Computed values

| Compound | System | Theory | Remark | H(298 K) − ΣH(free reactants, 298 K) [kJ mol⁻¹] |
|---|---|---|---|---|
| intermediate in the gas-phase formation of HfHF3 and SiHCl2F from HfF4 and SiH2Cl2 via ligand exchange | singlet state, old and new bonds both present | ωB97M-V//ωB97X-D3(BJ) | not checked against measurements | 61.4 |
| reactant complex of the gas-phase ligand exchange Al(CH3CH(CH3)O)(CH3)2 + SiH3N(CH3)2 → Al(N(CH3)2)(CH3)2 + SiH3OCH(CH3)2 | singlet state | r2SCAN-D4//ωB97X-D3(BJ) | not checked against measurements | -108.0 |
| the reactant complex of the gas-phase abstraction Ir(EtCp)(chd) + OH → Ir(cyclo[C(CHCH3)CHCHCHCH])(chd) + H2O | doublet; chd: 1,3-cyclohexadiene | PW6B95-D3(BJ)//ωB97X-D3(BJ) | not checked against measurements | -64.2 |
| reactant complex of the gas-phase reaction Al(CH3CH(CH3)O)(CH3)2 + Si(O)(OSiH3)3 → Al(CH3C(CH3)O)(CH3)2 + Si(OH)(OSiH3)3 | doublet; second reactant: a molecular model of a non-bridging oxygen, which is an Si-O radical; surface modeled: silica | ωB97M-V//ωB97X-D3(BJ) | not checked against measurements | -279.7 |
| intermediate in the gas-phase formation of MoO2FI and AlFI2 from MoO2F2 and AlI3 via ligand exchange | singlet state, old and new bonds both present | PBE0-D3(BJ)//ωB97X-D3(BJ) | not checked against measurements | -95.0 |
| intermediate in the gas-phase formation of MoH(O)2F and BH2F from MoO2F2 and BH3 via ligand exchange | singlet state, old and new bonds both present | PW6B95-D3(BJ)//ωB97X-D3(BJ) | not checked against measurements | -66.3 |
| intermediate in the gas-phase formation of AlH(CH3)I and Al(CH3)I2 from AlH(CH3)2 and AlI3 via ligand exchange | singlet state, old and new bonds both present | ωB97M-V//ωB97X-D3(BJ) | not checked against measurements | -99.7 |
| post-reactive complex for MoO2Cl2 + Zn(C2H5)2 → MoO2(C2H5)Cl + Zn(C2H5)Cl (ligand exchange, gas phase) | singlet state | PW6B95-D3(BJ)//ωB97X-D3(BJ) | not checked against measurements | -103.3 |